Calculated properties

r2SCAN meta-GGA gives an In atom (bonded to 6 O; 3.88 Å from the defect) at an O vacancy (charge 0; the missing O was bonded to 1 In, 1 Ga and 1 Zn; nearest metals Ga at 1.5 Å, Zn at 1.8 Å, In at 1.8 Å, In at 3.4 Å and Zn at 3.4 Å) in a-InGaZnO₄ model prepared by cooling at 3 K/ps (remark: not checked against measurements; a learned potential made the glass; with the core hole its sign may differ) an initial-state In 1s binding-energy shift (relative to its element's mean in the defect-free film) of -0.03 eV and an initial-state In 1s binding-energy shift (relative to the same atom without the defect) of 0.10 eV.